Calculations on CuLaNiSn₂(112) surface (P4/nmm) (NSP calculation) with r²SCAN yield a specific surface energy of 1.08 J/m^2. With Meep, on r2SCAN with the gap of HSE06, we obtain for IrNd₂O₆Zn (P2₁/c) a dense L/S contrast of the mask of 99.7 % and a reticle-induced offset in best focus between two pitches of 15.2 nm. With r²SCAN, we obtain for Ag₂Li₂Sb₂Sr(0001) surface (R-3m) a work function Φ of 2.52 eV. With r²SCAN, we obtain for Ca₂O₈Ti₃ (C2/m) a ΔEf of -3.42 eV per atom. With r²SCAN, we obtain for Y4Si3 (I-43d) (remark: only rough, in a semimetal) a ratio of the second-largest to the largest principal plasma energy of 1. Calculations on Al₃Cu₁₃ (P4/mmm) with r²SCAN yield a ΔEf of -0.14 eV per atom. Calculations on Cl₈MgNa₆ (Fm-3m) with HSE yield a BTE-calculated κ_latt in the direction of easiest heat flow at 300 K (DFT-HSE06) of 1.22 W m-1 K-1. Calculations on Ag₂BaO₂ (I4₁/amd) with r2SCAN, harmonic yield a frequency of the lowest-lying optic mode at the Brillouin-zone centre (r²SCAN, imaginary taken as negative) of 34 cm-1, a maximum Γ-point phonon frequency ω_max (r²SCAN, no non-analytic term correction) of 518 cm-1, a minimum r2SCAN phonon frequency at cell-doubling zone-boundary points (negative if imaginary) of 30 cm-1, a frequency of the leading phonon instability in r²SCAN (negative, 0 if no mode is unstable) of 0 cm-1, a highest frequency in the r²SCAN phonon dispersion of 570 cm-1 and an average phonon frequency (r2SCAN) of 194 cm-1. Calculations on Ca₂HfO₄ (Pbam) with HSE yield a BTE-calculated κ_latt in the direction of easiest heat flow at 300 K (DFT-HSE06) of 13.97 W m-1 K-1. With r2SCAN+rVV10, we obtain for Ba₈Bi₄F₂O (I4/mmm) a mass density of 6.30 g cm⁻³ and a cohesive energy of 4.22 eV per atom. With r2SCAN+U, we obtain for Ca₄Fe₃MnO₁₀ (P2₁/c) a V/N of 12.4 Å3/atom. Calculations on CaRhAs2 (Pnma) with r²SCAN yield a V/N of 20.3 Å3/atom. Calculations on ThCr2Si2-type As₂Ni₂Pr with r²SCAN yield a mass density of 8.03 g cm⁻³, an energy relative to the most stable decomposition products of 22 meV per atom and a DOS at the Fermi level of 0.39 per eV per atom. Calculations on I₆Li₃Lu (C2) with r²SCAN yield a modulus of rigidity of 8 GPa and a tensile modulus of 19 GPa. With r2SCAN with independent particles and HSE06's gap, where absorption reaches 1 per μm, we obtain for YScO3 (P63cm) (gap: HSE06, wavelength: 589, thickness: 500) (remark: 0.81 eV above the gap) an optical absorption edge taken at α = 1 μm⁻¹ of 5.69 eV. Calculations on BaSr5O6 (C2/m) with the Bethe-Salpeter equation for an X-ray absorption spectrum (on r2SCAN's bands) yield a BSE absorption cross-section at the first O K-edge peak of 2.18 Mb. With r²SCAN, we obtain for CInV₂(0001) surface (P6₃/mmc) a work function Φ of 4.41 eV. Calculations on RuZn₅ (P-62m) with r²SCAN yield a net spin moment of 0.00 μB/atom. Calculations on BiSb3Te6 (R3m) (temperature: 900, bands: hse06, doping: 19) with Boltzmann transport with scattering in proportion to the density of states (r2SCAN's bands fitted to HSE06's, with spin-orbit coupling) yield a S (ne = 10¹⁹ cm⁻³, T = 900 K, τ⁻¹ ∝ DOS) of -86 uV/K and a p-type Seebeck coefficient S (10¹⁹ cm⁻³, 900 K, DOS-proportional scattering) of -66 uV/K. Calculations on Gd₃O₆Sc (Ia-3) with r²SCAN yield a bulk modulus K of 146 GPa. With r²SCAN, we obtain for the (120) surface of MgZnO2 (Pmc21) a specific surface energy of 1.32 J/m^2. With HSE, we obtain for O₃SrZn₂ (Pmn2₁) a calculated minimum vertical gap between the valence and conduction bands of 3.24 eV. Calculations on Ga₂ScZr₂(101) surface (P4/mbm) with r²SCAN yield a specific surface energy of 1.90 J/m^2. With r²SCAN, we obtain for Hf₃Ir₂Y (Pmc2₁) a mass density of 13.36 g cm⁻³, an energy relative to the most stable decomposition products of 22 meV per atom, a cohesive energy of 7.05 eV per atom and a DOS at the Fermi level of 0.80 per eV per atom. Calculations on BMgNaO₃ (C2/c) with r2SCAN+rVV10 yield a mass density of 3.00 g cm⁻³, an energy relative to the most stable decomposition products of -6 meV per atom and a cohesive energy of 5.62 eV per atom. With r2SCAN+rVV10, we obtain for AgPdY (Cmcm) a calculated energy band gap of 0.00 eV. With Boltzmann equation in r2SCAN, with O's mass set to 30, we obtain for GaO₆Sc₃ (R-3) (temperature: 300, mass of: O, mass: 30.0) an average lattice thermal conductivity at 300 K (BTE, r2SCAN) with the atomic mass of one element changed of 10.99 W m-1 K-1, a largest principal value of the r2SCAN BTE lattice thermal conductivity tensor at 300 K with the mass of one element artificially altered of 11.24 W m-1 K-1, a lattice thermal conductivity along the least conductive direction at 300 K (BTE, r2SCAN, one element's atomic mass modified) of 10.48 W m-1 K-1, a ratio of maximum to minimum directional lattice thermal conductivity at 300 K from the Boltzmann transport equation with r2SCAN and an altered atomic mass for one element of 1.07, an isotopically pure average lattice thermal conductivity at 300 K (r2SCAN, BTE, one element's mass changed) of 11.01 W m-1 K-1 and an average frequency-normalised phonon broadening at 300 K from Boltzmann transport in r2SCAN with a modified mass for one element of 1.28 %. Calculations on CuLaSe₂(011) surface (P2₁/c) with r²SCAN yield a specific surface energy of 0.46 J/m^2. Calculations on Sc2GeTe (R-3m) with HSE yield a net spin moment of 0.00 μB/atom. As measured, Cu3LuS3 (trigonal, P-3) has a band gap of 1.5 eV (thermal gap from conductivity). With DD-r2SCANH with spin-orbit coupling, we obtain for Cu₃LuS₃ (R-3) a calculated energy band gap of 2.46 eV. With GGA-PBEsol, we obtain for Sc4NiGe8 (Pmm2) a ΔEf of -0.65 eV per atom. With r²SCAN, we obtain for Co₁₂Mn₅Y₂ (R-3m) (wavelength: 633, thickness: 10) a CIELAB yellow-blue coordinate b* of 1, a chroma of 1, a flat-surface solar absorptance of 38 %, a luminous transmittance in daylight (10 nm film) of 19 %, a hyperbolic bandwidth of 0.00 eV and a ΔR between polarizations at 633 nm of 0 points.